Formula, Symmetry, Case, Theory, Remark, Result
hydroxylated monoclinic ZrO2(-111) surface (4.5 bridging OH/nm²), -, "O atom (bonded to C and Hf; accepting an H bond from O; one of 2 alike) of intact adsorbed Hf(OMe)4, coverage 0.75 per nm²", HSE06 ΔSCF on r²SCAN+rVV10 geometries, not checked against measurements; a bond of the surface opens, O 1s BE shift (ref. O bound to C and Hf in Hf(OMe)4 vapor) -1.23 eV
W occupying an Al site at the coincidence-site-lattice Σ5 (310)[001] symmetric tilt boundary in θ-CuAl2, -, "substituting on the most open Al site, one solute atom per 0.91 nm²", DFT-r2SCAN, not checked against measurements, segregation energy from substitutional solution in the CuAl2 bulk (negative when the solute is bound) -0.21 eV
La2O3 (amorphous), -, "reaction La-O + HBr → La-Br + H-O of one molecule with one La-O bond, at one 2.53 Å bond picked for a low transition state, with the attacked La bonded to 6 O, and the leaving O to 4 La at angles of 98°, 106° and 139° to the bond, before the molecule comes", r²SCAN+rVV10, a learned potential made the glass, Bader charge on La at the site of attack 2.06 e; net atomic charge of the leaving O from Bader analysis -1.38 e
WO3 (amorphous), -, "one He atom, at one cell's lowest site, centred 3.51 Å from the nearest atom of the undisturbed glass, closest contact He to O 3.50 Å", r²SCAN+rVV10, "not checked against measurements; a learned potential made the glass; its cells are open ones, with large voids", "solution energy (relative to the free gas, negative if bound) -0.02 eV; change in zero-point energy on dissolution 0.01 eV"
a-Ga2O3, -, "Ga atom (neighbours O at 1.83, 1.83, 1.86 and 1.88 Å; nearest metal Ga at 2.82 Å; 4.97 Å from the defect) at an O vacancy holding one H (charge 0; as H on metal; the missing O was bonded to 3 Ga; nearest metals Ga at 1.9 Å, Ga at 2.1 Å, Ga at 2.3 Å, Ga at 3.1 Å and Ga at 3.1 Å)", LAK on r²SCAN geometries, not checked against measurements; a learned potential made the glass; the isotropic part lacks core polarization; this form is never the stable one in HSE06, ⁶⁹Ga isotropic hyperfine coupling constant 103 MHz; principal value of A(⁶⁹Ga) with the smallest magnitude 99.0 MHz; ⁶⁹Ga HFC tensor principal value of intermediate magnitude 100 MHz; ⁶⁹Ga hyperfine principal value (largest in magnitude) 110 MHz
"bare buckled-dimer Si(100), p(2×2) cell, following iodine adsorption to 6.8 × 10¹⁴ cm⁻²", -, "removal of one surface atom as SiI(g), 1.18 nm² cell", RPBE//r²SCAN+rVV10, not checked against measurements; an upper bound, "energy cost of removal at the easiest site found, with any ligands abstracted from the surface 3.94 eV"
tetragonal titanium dioxide, "P4_2/mnm, #136", "rutile-type structure, in shear on (110) along [001], other stresses relaxed", DFT-PBEsol, the same calculation in r2SCAN missed its lab check; in r2SCAN an instability sets in before the peak, ideal shear strength (first maximum of the true stress) 21.5 GPa
"the aqueous cleavage of the Si-O bond of SiF-O at a corner of the prism Si6O9, on the edge between its two triangles, whose other corners bear H (a cluster model of SiO2) by HF with H3O⁺", -, "3 further explicit waters, etchant at 1 mol/L, its parts already together, an alternative to the lowest path found, associative path", ωB97M-V/SMD//B3LYP-D4, this method missed its lab check, Gibbs energy of activation at 25 °C taken as the largest increase from the reactants or any preceding minimum 63.6 kJ mol⁻¹
iridium acetylacetonate Ir(acac)3 on iridium (211) precovered with oxygen at 5.5 atoms/nm², -, "1.82 nm² cell, acac: acetylacetonate", optB88-vdW//rev-vdW-DF2, "the same calculation in rev-vdW-DF2 missed its lab check on clean surfaces; the layer rearranges into a higher form than its reference, and a lower one may exist; the search may have missed a lower arrangement of the layer", "surface binding energy of the adsorbate, E_b (negative if bound) -2.29 eV; adsorption energy relative to that on the clean surface (positive = destabilized) 1.03 eV"
"missing In atom near the Al2O3/InP(001) interface, In-terminated on the InP side", -, "9.4 Å into the InP from interface 2, the lower cation-terminated (001) face of InP against Al2O3, at a site bonded to 4 P", DFT-HSE06, one site in one model; the defect moves or rebonds away from this site; this method missed its lab check; includes rebonding, ΔQ between the relaxed geometries of charge states +1 and -3 18.0 amu^½ Å
reactant complex of the gas-phase ligand exchange SiH(N(CH3)2)3 + Zn(C2H5)2 → SiH(CH2CH3)(N(CH3)2)2 + Zn(N(CH3)2)(C2H5), -, singlet, ωB97X-D3(BJ), -, "ΔS(298 K, 1 bar) relative to separated reactants -200.3 J/(mol K); Hirshfeld charge of the first reactant fragment 0.20 e"
HF2⁻-mediated Zr–O bond cleavage in the ZrF3-OSi(OH)3 cluster model of zirconium silicate in aqueous solution, -, "3 further explicit waters, etchant at 1 mol/L, a path on which the metal first binds the new group", ωB97M-V/SMD//B3LYP-D4, "this method missed its lab check; in ωB97M-V/SMD it lies below a neighboring minimum, so is no barrier from that side; includes the metal's uptake of water; the metal may hold too few waters; forms with a further bridge, which can be much lower, were left out", Gibbs free energy of TS3 (H transfer) relative to the separated reactants at 25 °C -124.4 kJ mol⁻¹
tetragonal Al3Ru2, "I4/mmm, #139", zirconium on the ruthenium site (Zr(Ru)), RPBE on r²SCAN geometries, not checked against measurements, dissolution energy of Zr with elemental bulk Zr and Ru as reference states 1.43 eV
cubic niobium carbide, "Fm-3m, #225", "(111) facet, 15.5 Å slab, with a stepped cut in a cell of 6.34 × 6.34 Å at 60°, on one of the slab's two faces, for the Nb atom 1.29 Å below the outermost atom", DFT-r2SCAN, r2SCAN probably overstates the clean faces' magnetism; may depend on the slab's thickness, q_Bader 1.10 e; nearest Nb–C separation 2.119 Å
"silanol-terminated SiO2 (α-cristobalite, (101) face) with 4.9 single ≡Si–OH sites per nm²", -, "C atom (in C10H15Sr; bonded to 3 H and C; one of 5 alike) of reacted Sr(C5Me5)2 (split into C10H15Sr (on O) and C10H16 (with H from the slab, with no bond to the surface)), coverage 0.61 per nm²", r²SCAN+rVV10, other products may be lower, shortest C–H bond 1.09 Å; length of the longest carbon–hydrogen bond 1.10 Å; C–C bond length 1.50 Å; z − z(top heavy atom of the adsorbate-free surface) 2.6 Å
otherwise H-covered AlN(0001), -, "reaction B(C2H5)3(g) + NH2* → NH(B(C2H5)2)* + C2H6(g) (exchange with a surface group; the two bonds swap partners) at a surface Al atom, H on three top atoms in four, a neighbouring Al bears H, 1.00 nm² cell", r²SCAN+rVV10, the surface rearranged as it relaxed, TS bond length of the new B-N bond 1.60 Å; TS bond length of the new C-H bond 1.38 Å; saddle-point distance R(B···C) of the bond broken in the reaction 1.86 Å; saddle-point distance R(N···H) of the bond broken in the reaction 1.35 Å; TS imaginary frequency (lower bound) 1353 cm^-1
monoclinic (P21/c) ZrO2 with Ge on 6.25% of the cation sites and Ti on 6.25% of the cation sites, -, "stress-free, one quasi-random Zr28Ge2Ti2O64 cell", r²SCAN+rVV10, not checked against measurements, direction-averaged optical permittivity 4.94
ruthenium diffusion along the Σ5 (210)[001] symmetric tilt grain boundary in fcc rhodium, -, -, RPBE, the same calculation in r2SCAN missed its lab check, substitutional Ru energy relative to the most stable Ru site there 0.00 eV; E(Ru interstitial or interstitialcy) − E(most stable Ru state there) 1.08 eV
the aqueous cleavage of the Sc-O bond of Sc(OH)2(H2O)-OSi(OH)3 (a cluster model of a silicate of Sc) by F⁻, -, "3 further explicit waters, etchant at 1 mol/L, a path on which the metal first binds the new group", LC-ωPBE-D3(BJ)/SMD//B3LYP-D4, "this method missed its lab check; the change with temperature is unreliable; the metal has fewer neighbors than in many solids, so may react far more easily than its film; the metal may hold too few waters; ωB97M-V's barriers on metals are below measured ones; forms with a further bridge, which can be much lower, were left out", decadic logarithm of the Eyring–Polanyi rate per bond in s⁻¹ at 80 °C with etchant at 1 mol dm⁻³ 6.2
*CH3NCH → *CH3N + *CH on the Al-terminated (10-11) facet of Ni2Al3, -, -, rev-vdW-DF2, this method missed its lab check, barrier height from the adsorbed reactant to the transition state 1.54 eV
zincblende indium phosphide, -, "germanium on the phosphorus site (Ge(P)), charge 0, spin 1/2, about C1 symmetry, nucleus: Ge with 4 In at 2.57 to 2.70 Å, part of the defect and with the most spin", r²SCAN on HSE06 geometries, sensitive to the k-mesh; the isotropic part lacks core polarization, ⁷³Ge isotropic HF parameter a 6.74 MHz; anisotropic ⁷³Ge hyperfine coupling constant b (A∥ = a + 2b) -14.6 MHz
cubic lithium fluoride, "Fm-3m, #225", "cleavage along the (211) plane, cut between atomic planes 0.81 Å apart, with Li and F outermost on both sides", r²SCAN+rVV10 on r²SCAN geometries, not checked against measurements, "rigid decohesion energy (sum over both surfaces, no relaxation) 4.37 J m-2; peak cohesive stress in unrelaxed cleavage, approximated by the stress at r2SCAN's peak-stress opening 22.5 GPa"
(111) face of bare gold, -, "ordered monolayer of the alcohol C8H18O (R-OH → RO* + ½ H2, R = octyl), 3.92 molecules per nm², 2 per cell", rev-vdW-DF2, this kind of calculation missed its lab check; such tilts were far too large; without the herringbone reconstruction, average inclination of the tails to the substrate normal 48.5 deg
gaseous Si(OMe)(OEt), -, name: ethoxo(methoxo)silicon, G0W0@ωB97X-D3(BJ)//ωB97X-D3(BJ), -, "binding energy of occupied level 1, counted from the highest, with levels of like energy grouped 9.3 eV; binding energy of occupied level 2, counted from the highest, with levels of like energy grouped 10.9 eV; binding energy of occupied level 3, counted from the highest, with levels of like energy grouped 11.5 eV; binding energy of occupied level 4, counted from the highest, with levels of like energy grouped 11.8 eV; binding energy of occupied level 5, counted from the highest, with levels of like energy grouped 12.5 eV; binding energy of occupied level 6, counted from the highest, with levels of like energy grouped 13.5 eV"